Simulation summary

Y2O2(O2) [C2/m] by HSE => static dielectric constant ε0 11
Ca(N₃)₂ [C2/m] by r²SCAN => static dielectric constant ε0 5
NaZr2N3 [P-3m1] by r²SCAN => static dielectric constant ε0 37
Na₂MgGeS₄ [Pc] by r2SCAN+rVV10 => static dielectric constant ε0 9
Na₂ZrTeO₆ [R3̄] by r²SCAN => static dielectric constant ε0 26
Hf₇O₁₀F₈ [P2/m] by HSE => static dielectric constant ε0 18
Zn3In2S6 [P2/m] by r²SCAN => static dielectric constant ε0 9
K2BeSiO4 [I-4] by r²SCAN => static dielectric constant ε0 8
half-Heusler TiRhSb [F-43m] by r²SCAN => static dielectric constant ε0 26
Na₂CdF₄ [I4̄2d] by r²SCAN => static dielectric constant ε0 10
HgIn₄P₄S [R3m] by r2SCAN+rVV10 => static dielectric constant ε0 14
ordered Ba₀.₇₅Ca₀.₂₅F₂ [Pm3̄m] by r²SCAN => static dielectric constant ε0 8
RbLiBeF₄ [P6₃] by r2SCAN+rVV10 => static dielectric constant ε0 4
Hg2P3Cl [C2/c] by r2SCAN+rVV10 => static dielectric constant ε0 18
CaMgSi [F4̄3m] by r2SCAN+rVV10 => static dielectric constant ε0 15
NaSnP [P3m1] by r2SCAN+rVV10 => static dielectric constant ε0 13
TeO₂ [P4̄2₁m] by r²SCAN => static dielectric constant ε0 15; vs experiment: TeO2 (paratellurite, P41212): static permittivity 23.44 (single crystal, 300 K)
Tl₃SbS₄ [I4̄3m] by r2SCAN+rVV10 => static dielectric constant ε0 17
CsWF₇ [Pa3̄] by r²SCAN => static dielectric constant ε0 5
half-Heusler LiCdSb by r²SCAN => static dielectric constant ε0 20
Cu₂BeI₄ [I4̄2m] by r2SCAN+rVV10 => static dielectric constant ε0 6
ordered Sn₀.₅Ge₀.₅Te [R3m] by r2SCAN+rVV10 => static dielectric constant ε0 160
alpha-BiB₃O₆ by r²SCAN => static dielectric constant ε0 9; vs experiment: static permittivity 13.8 (α, single crystal, 298 K, component eps33, constant stress)
LiHgB3O6 [P-1] by HSE => static dielectric constant ε0 4
CsLi₂BN₂ [I4/mmm] by GGA-PBEsol => static dielectric constant ε0 15
Ti(N₃)Cl₃ [Cm] by r2SCAN+rVV10 => static dielectric constant ε0 17
LiAlSiS₄ [I4̄] by r²SCAN => static dielectric constant ε0 7
NaAlO₂ [Pbca] by r²SCAN => static dielectric constant ε0 7
Cs₂TeS₂ [Cmc2₁] by r2SCAN+rVV10 => static dielectric constant ε0 8
Na₂AuAs [Cmcm] by r2SCAN+rVV10 => static dielectric constant ε0 21
PbLaO2Cl [P21/m] by r²SCAN => static dielectric constant ε0 13
BaLa₂PdO₅ [P4/mbm] by r²SCAN => static dielectric constant ε0 29